* tetragonal Ga₂PdCo₂IrMn₂ (P4̄m2, tetragonal), under biaxial strain of +2.4% in the (001) plane, other dimensions fixed: PBEsol magnetic moment per atom 1.1 Bohr magnetons per atom
* cubic AuMn₄Ta (F4̄3m, cubic): vdW-DF-C09 magnetic moment per atom 0.2 Bohr magnetons per atom
* rhombohedral HgMn₃S₂Se₂ (R3m, rhombohedral): HSE06 magnetic moment per atom 1.9 Bohr magnetons per atom
* monoclinic NiLi₂Br₅ (Cm, monoclinic), biaxial ε∥ = +1.6%, (010) plane: PBEsol magnetic moment per atom 0.0 Bohr magnetons per atom
* rhombohedral V₂TaHfO₆ (R3, rhombohedral), same cell size and shape as TiTaV₂O₆: PBEsol magnetic moment per atom 0.4 Bohr magnetons per atom
* U3O8 (Cmmm), +2.25% biaxial strain in the (010) plane: r2SCAN magnetic moment per atom 0.2 Bohr magnetons per atom
* tetragonal NiMnSrAs₂ (I4̄m2, tetragonal): rMS-RPBEl magnetic moment per atom 0.6 Bohr magnetons per atom
* TiNbMo2O6 (R3), at 10 GPa: HSE06 magnetic moment per atom 0.3 Bohr magnetons per atom
* MnS6F2 (C2/m), spins ferromagnetic: r2SCAN magnetic moment per atom 0.6 Bohr magnetons per atom
* FeSb2O6 (P-31c): r2SCAN magnetic moment per atom 0.5 Bohr magnetons per atom
* orthorhombic TaTiO₄ (Cmc2₁, orthorhombic): optPBE-vdW magnetic moment per atom 0.2 Bohr magnetons per atom
* MgV5O12 (C2), +1% uniaxial strain along [100]: r2SCAN magnetic moment per atom 0.2 Bohr magnetons per atom
* tetragonal Pb₃SnZn₂Rh₈Fe₂ (I4/mmm, tetragonal), +0.8% [001] uniaxial strain: HSE12s (remark: doubtful: the run may have ended in a false, metastable or unconverged electronic or spin state) magnetic moment per atom 0.6 Bohr magnetons per atom
* cubic Cu₄CoZr (F4̄3m, cubic): WC magnetic moment per atom 0.1 Bohr magnetons per atom
* Fe5GaIn2 (P4/mmm), at 20 GPa: GAM magnetic moment per atom 1.5 Bohr magnetons per atom
* cubic Ni₃CoSe₄ (P4̄3m, cubic), biaxial ε∥ = -1%, (110) plane: r2SCAN magnetic moment per atom 0.2 Bohr magnetons per atom
* monoclinic Ni₆Pd₂Pt (C2/m, monoclinic): PBEsol magnetic moment per atom 0.6 Bohr magnetons per atom
* V2Cr3Ru (R-3m): MS0 magnetic moment per atom 0.2 Bohr magnetons per atom
* double perovskite NiMoBa₂O₆: PBEsol (remark: not the ground state) magnetic moment per atom 0.2 Bohr magnetons per atom
* CrRh3 (Pm-3m), +1% biaxial strain in the (001) plane: LDA magnetic moment per atom 0.3 Bohr magnetons per atom
* tetragonal Fe₂La₃N₆ (I4/mmm, tetragonal), same cell size and shape as La₃V₂N₆: SOGGA magnetic moment per atom 0.5 Bohr magnetons per atom
* monoclinic V₂FeTeO₅ (Cm, monoclinic): r2SCAN+rVV10 magnetic moment per atom 0.7 Bohr magnetons per atom
* monoclinic C₁₀H₂₄N₂NiO₆ (C2, monoclinic), under an applied pressure of 2 GPa: TASK magnetic moment per atom 0.0 Bohr magnetons per atom
* trigonal Pt₃Pd₂Co₃ (P3m1, trigonal): AM05 magnetic moment per atom 0.9 Bohr magnetons per atom